First-principles data

| Compound | Symmetry | System | Theory | Remark | Result |
|---|---|---|---|---|---|
| MoO2Cl2 adsorbed on bare Cu(100) | - | coverage 0.99 per nm², intact | r2SCAN+rVV10 | at best metastable, as a reacted form is lower in r2SCAN+rVV10 | net Bader charge on the adsorbate -0.98 e; work function change on adsorption 0.49 eV |
| cubic LuAl₃ | Pm3̄m | Cl in an interstitial position (Clᵢ) | DFT (r2SCAN) | not checked against measurements; a host atom left its site as it relaxed; may not be converged with the cell's size | formation energy relative to that of Cl's most stable site (extreme Al-rich limit, where a native defect costs no energy) 1.38 eV; formation energy relative to that of Cl's most stable site (extreme Lu-rich limit, where a native defect costs no energy) 1.79 eV; formation energy relative to that of Cl's most stable site (chemical potentials midway between their two extremes) 1.29 eV |
| GaN | P63mc | perfect basal screw dislocation, Burgers vector 1/3⟨11-20⟩, line along ⟨11-20⟩, core structure: shuffle set, in the middle of a six-membered ring, dipole array with cores 16 Å apart | DFT (r2SCAN) | not checked against measurements | shortest Ga-N bond (at the core) 1.90 Å; longest Ga-N bond (at the core) 2.14 Å |
| a Si dangling bond (backed by two N and one O) near the interface of Si4O5N2 on Si(001) | - | 1.9 Å into the amorphous Si4O5N2 from interface 1, total charge 0, reaction: Si-H + H′2 → Si-H′ + HH′ | HISS | one path at one site in one model; not checked against measurements | energy of the initial state relative to the neutral passivated site alone and H2 in the gas 0.01 eV; energy of the transition state relative to the neutral passivated site alone and H2 in the gas 2.93 eV; energy of the final state relative to the neutral passivated site alone and H2 in the gas -0.01 eV |
| polar orthorhombic (Pca21) Hf0.5Zr0.5O2 with La on 6.25% of the cation sites and compensating vacancies on 1.56% of the O sites | - | (001) film at -2% biaxial strain, one quasi-random Hf15Zr15La2O63 cell, uniform polarization reversal with the polar and spacer layers swapping roles | HSE06 on r2SCAN+rVV10 geometries | - | calculated band gap (at the transition state) 5.2 eV |
| fluorinated rutile GeO2(110), with 5.6 terminal F and 5.6 bridging F per nm² | - | band of the Ge-F stretch of F bonded to Ge (6 modes per cell), cell area 1.1 nm² | DFT (PBEsol) | - | mean length of the stretching bonds 1.726 Å |
| surface reaction CH₂C(C)CH₂(ads) + O(ads) → CH₂C(C)CH(ads) + OH(ads) on Ru(101̄1) | - | - | harmonic transition-state theory on rev-vdW-DF2 | this method missed its lab check on barriers | log10 of the forward rate constant in s⁻¹ (200 °C, per site at unit coverages) -2.0; log10 of the forward rate constant in s⁻¹ (300 °C, per site at unit coverages) 0.7; log10 of the forward rate constant in s⁻¹ (400 °C, per site at unit coverages) 2.6; log10 of the backward rate constant in s⁻¹ (300 °C, per site at unit coverages) 4.2 |
| hydroxylated α-Al2O3(0001), with 15.3 bridging OH per nm², after adsorbing 1.5 HCl per nm² | - | 1.37 nm² cell | RPBE//r2SCAN+rVV10 | - | shift of the vacuum level from the unmodified surface (against the potential deep in the slab) 1.91 eV |
| wurtzite aluminium nitride | P6₃mc | H in an interstitial position (Hᵢ), charge 0, spin 1/2, about C3v symmetry, nucleus: Al with 4 N at 1.89 to 1.90 Å, 2.45 Å from the atom with the most spin, mean of 3 alike | hybrid DFT (HSE06) | this charge is never the stable one; the isotropic part lacks core polarization | isotropic ²⁷Al hyperfine coupling a 4.49 MHz; axial ²⁷Al hyperfine coupling b (A∥ = a + 2b) 1.03 MHz |
| reaction Si(NH₂)₃(NHSi(OH)₃) + H₂O → Si(OH)(NH₂)₃ + Si(OH)₃(NH₂) in aqueous solution | - | non-ionized species at 1 mol·L⁻¹ in pure water, solvent not modeled explicitly | DLPNO-CCSD(T)/CBS//B3LYP-D4 plus ωB97M-V/SMD solvation | checked against only a few measurements | Gibbs energy of reaction at 25 °C -38.3 kJ/mol |
| Ni2Ga3 | P-3m1 | (10-10) top surface, current in that plane and perpendicular to [-12-10], single crystal with fully diffuse surfaces | r2SCAN + a Boltzmann size-effect model | not checked against measurements; its bulk resistivity comes from a calculation that missed its lab check | thin-film resistivity at 295 K (5 nm thick) 20.9 μΩ cm; thin-film resistivity at 295 K (10 nm thick) 15.7 μΩ cm; thin-film resistivity at 295 K (20 nm thick) 12.6 μΩ cm |
| a-InGaZnO₄ model prepared by cooling at 3 K/ps | - | O atom (neighbours Ga at 1.81 Å (which has 4 O), In at 2.13 Å (6 O), In at 2.20 Å (5 O), In at 2.63 Å (5 O); 2.5 Å from the defect) at an O vacancy (charge 0; the missing O was bonded to 2 In and 1 Ga; nearest metals Ga at 1.5 Å, In at 1.8 Å, In at 2.4 Å, Zn at 3.2 Å and Zn at 3.2 Å) | HSE06 on r2SCAN geometries | such values missed their lab check; a learned potential made the glass | quadrupole coupling C_Q of ¹⁷O 3.88 MHz; field-gradient asymmetry η 0.79 |
| gas-phase dissociative ionization e⁻ + PH2(OSiMe3) → PH(OSiMe3) + H⁺ + 2 e⁻ | - | - | ωB97M-V//ωB97X-D3(BJ) | not checked against measurements | thermochemical threshold energy at 0 K 16.71 eV |
| GaN with 16.7% cation-site Gd doping in the layered-hexagonal (h-BN-type) phase, layers held planar | - | on a wurtzite-phase (0001) template at -1% epitaxial strain, single quasirandom Ga₄₀Gd₈N₄₈ supercell | r2SCAN+rVV10 | - | effective coordination number of Ga 3.2; mean bond length of Ga 1.859 Å; effective coordination number of Gd 4.1; mean bond length of Gd 2.222 Å; effective coordination number of N 2.8; mean bond length of N 1.872 Å |
| isolated Mn⁰–Kr⁰ atom pair | - | most stable electronic state found, E = 0 for the dissociated atoms | scalar-relativistic LDA | not checked against measurements | interaction energy (3.25 Å apart) -0.030 eV; interaction energy (3.5 Å apart) -0.050 eV; interaction energy (3.75 Å apart) -0.054 eV |
| amorphous In-Ga-Zn-O (In:Ga:Zn = 1:3:6) | - | O atom (bonded to 2 Ga and 1 Zn at 1.84 to 2.01 Å), defect-free, melt-quenched sample 1 | LAK on r2SCAN geometries | such values missed their lab check; a learned potential made the glass | quadrupole coupling C_Q of ¹⁷O 4.88 MHz |
| gas-phase dissociation mmp⁺ (rearranged) → Me2CO⁺ + CH2OMe | - | parent molecule: 1-methoxy-2-methyl-2-propoxyl radical | ωB97M-V//ωB97X-D3(BJ) | not checked against measurements | dissociation energy at 0 K 4.05 eV |
| Ruddlesden-Popper form of Sr₅Ti₄O₁₃ | - | (001) film at +1% biaxial strain, space group Cmc21, the ideal Ruddlesden-Popper cell's axes a ≤ b, single domain at 0 K and fixed strain | r2SCAN+rVV10 with PBEsol's Born charges and ε∞ | this method missed its lab check; functionals disagree on how polar it is; the cell is polar, so this may be a frozen ferroelectric's response; its symmetry isn't settled | permittivity between fields of ±1 MV/cm (normal to the film) 41.0; polarization induced by 1 MV/cm (normal to the film) 3.54 μC/cm²; energy density stored at 1 MV/cm (normal to the film) 1.76 J/cm³ |
| gaseous ZnEtF | - | name: ethylfluorozinc | ωB97M-V//ωB97X-D3(BJ) | - | change in the cation's energy on relaxing from the neutral's geometry -0.63 eV |
| H₃O⁺-mediated Si–O bond hydrolysis in Si(OH)₂F–OSiH₃ (SiO₂ cluster model) in aqueous solution | - | microsolvated by 2 extra waters, 1 mol/L etchant, associative route, not the most favorable path found | LC-ωPBE-D3(BJ)/SMD//B3LYP-D4 | this method missed its lab check; the vibrations don't confirm a saddle; probably too high, as the hydronium must stay beside the bond | Gibbs energy barrier at 25 °C (largest rise from the reactants or any minimum reached first) 81.1 kJ/mol |
| fluorine-terminated m-HfO₂(1̄11) with a F surface density of 18.3 nm⁻² | - | ligand transfer F* + AlCl(CH3)2 → Cl* + AlF(CH3)2, which hands Cl to a top Hf atom (originally bonded to 5 F and 3 O), 1.31 nm² surface cell | r2SCAN+rVV10 | not checked against measurements; the starting site has a lower form; the surface is metastable, as it has a lower form | adsorption energy before reaction (negative if bound) -1.47 eV; reaction energy (from the separated reactants to the adsorbed products, before desorption) -1.05 eV |
| amorphous SiO2 with 4.1 OH per nm² | - | reaction O-H* + Hf(NMe2)4 → O-Hf(NMe2)3* + HNMe2 (Hf(NMe2)4 = tetrakis(dimethylamido)hafnium) at a full inhibitor layer of trimethoxy(propyl)silane (bound by Si(nPr)(OMe)3 + H* → SiC5H13O2* + CH4O; 2.8 per nm²), less one molecule per cell,, 1.45 nm² cell | rev-vdW-DF2//r2SCAN+rVV10 | not checked against measurements; one patch of a glass that a learned potential made; the slab has a lower form | transition-state energy (relative to the separated reactants) -0.68 eV; activation barrier (from the adsorbed state) 0.07 eV; reaction energy (from the separated reactants to the adsorbed products) -1.49 eV; reaction energy (from the separated reactants to the separated products) -0.91 eV |
| amorphous In-Ga-Zn-O (In:Ga:Zn = 1:4:1) | - | O atom (neighbours Ga at 1.89 Å (which has 3 O), In at 2.15 Å (5 O), In at 2.15 Å (5 O), Ga at 2.25 Å (5 O); 2.53 Å from the defect) at an O vacancy (charge +1; the missing O was bonded to 1 In and 2 Ga; nearest metals Ga at 1.7 Å, In at 2.2 Å, Ga at 2.7 Å, In at 3.4 Å and Ga at 3.4 Å) | HSE06 on r2SCAN geometries | a learned potential made the glass; this form is never the stable one in HSE06 | net s spin on the atom (in its PAW sphere) 0.011 electrons; net p spin on the atom (in its PAW sphere) 0.059 electrons |
| the reaction Ir(C2H4)(Cp)* → Ir(Cp)* + C2H4* on Ir(111) | - | - | harmonic transition-state theory on r2SCAN+rVV10//rev-vdW-DF2 | the same calculation in rev-vdW-DF2 missed its lab check on barriers; the barrier may be far too high, as the path may not begin at the reactant's lowest pose | log10 of the forward rate constant in s⁻¹ (200 °C) 2.6; log10 of the forward rate constant in s⁻¹ (300 °C) 4.6; log10 of the forward rate constant in s⁻¹ (400 °C) 6.0; log10 of the backward rate constant in s⁻¹ (300 °C, per site at unit coverages) 1.2 |